crystal, space group, system, theory, remark, result
gas-phase reaction CH3C(O)OH + SiF(OSiH3)3 → HF + Si(OSiH3)3(OC(O)(CH3)), -, second reactant: a molecular model of a fluoride; surface modeled: silica, ωB97M-V//ωB97X-D3(BJ), not checked against measurements, "enthalpy change of the reaction at 298 K 35.4 kJ mol⁻¹; ΔG_rxn (100 °C, 1 bar) 50.3 kJ mol⁻¹; ΔG_rxn (200 °C, 1 bar) 53.9 kJ mol⁻¹; ΔG_rxn (300 °C, 1 bar) 57.3 kJ mol⁻¹; ΔG_rxn (400 °C, 1 bar) 60.5 kJ mol⁻¹"
bare W(110), -, "surface W atom (bonded to H and 10 W; level with the adsorbate-free surface's top heavy atom; one of 2 alike) beside reacted PH3 (split into HP (on W) and 2 × H (on W)), coverage 0.88 per nm²", r2SCAN+rVV10, other products may be lower, d_W-H 1.90 Å; min. W-W bond distance 2.68 Å; W-W bond length (max) 3.16 Å
boron nitride, P-6m2, -, r2SCAN+rVV10//rev-vdW-DF2, not checked against measurements, ΔHf (from α-boron and N₂ gas) -1.4 eV/atom
reaction Ru(acac)2(CO)* → Ru(acac)2* + CO* on Ru(10-15), -, acac: acetylacetonate, harmonic transition-state theory on RPBE//rev-vdW-DF2, -, "200 °C forward rate constant, log10(k/s⁻¹) 12.5; 300 °C forward rate constant, log10(k/s⁻¹) 12.6; 400 °C forward rate constant, log10(k/s⁻¹) 12.6; lg(k_rev/s⁻¹) at 300 °C, site-normalised, unit coverages 12.4"
otherwise clean (11-20)-oriented GaN surface, -, "reaction H* + H* → H2(g) (recombinative desorption) at two bonded surface atoms (Ga-H and N-H), 1.14 nm² cell", transition-state theory on r2SCAN+rVV10, this method missed its lab check on barriers, log10[k(700 °C)/s⁻¹] 2.9; log10[k(900 °C)/s⁻¹] 4.7; log10[k(1100 °C)/s⁻¹] 5.9
elementary step Mo(CO)6* + * → Mo(CO)5* + CO* on Mo(111), -, -, RPBE//rev-vdW-DF2, -, Ea from the adsorbed reactant 0.00 eV; TS energy vs. gas-phase reactant -1.82 eV
"one Pt atom on free-standing pristine monolayer h-BN, at 4% biaxial tension", -, where it lands, r2SCAN+rVV10, -, net atomic charge of Pt from Bader analysis -0.08 e; Hirshfeld spin moment of Pt 0.00 μ_B; total spin moment M_tot 0 μ_B; shortest Pt-N distance 1.99 Å
gas-phase DEA reaction PH(CF3) + e⁻ → P(CF3)⁻ + H, -, -, PBE0-D3(BJ)//ωB97X-D3(BJ), not checked against measurements, minimum energy thermochemically required for the reaction at 0 K 1.44 eV
180° polarization domain wall on (10-10) in wurtzite-structure Ga0.667Y0.333N, -, "the zigzag inversion boundary IDB*, one random arrangement of 216 sites", HSE06 on r2SCAN+rVV10 geometries, not checked against measurements, domain wall energy per unit area 151 mJ/m²; mean energy barrier for one-step propagation of a planar domain wall 316 mJ/m²
"Zr(NEtMe)4 adsorbed on Si(111), with one H on each top Si atom", -, "coverage 0.65 per nm², intact", RPBE-D3//r2SCAN+rVV10, not checked against measurements, adsorption energy (negative if bound) -0.66 eV
P in place of one Ni atom 0.2 Å below the Al/Ni-terminated NiAl(110) surface, -, P relaxes off the site, BEEF-vdW on rescaled rev-vdW-DF2 geometries, the same calculation in rev-vdW-DF2 missed its lab check on pure metals, "substitution energy of P for Ni (P referenced to gas-phase PH3 minus 3/2 H2, Ni to ferromagnetic bulk Ni) 0.31 eV; seg. energy (ref. like site at depth 4.2 Å, negative favors this site) -1.76 eV"
clean β-Si3N4(0001) slab, -, "O atom (bonded to H and C; donating an H bond to O) of intact adsorbed acetylacetone (enol), coverage 0.67 per nm²", HSE06 ΔSCF on r2SCAN+rVV10 geometries, "not checked against measurements; the surface is metastable, as it has a lower form; at best metastable, as a reacted form is lower; less sure, as electrons probably drifted into a level that the hole pulls down", core-level O 1s binding-energy shift (relative to O bonded to H and C in gaseous Hacac) 1.19 eV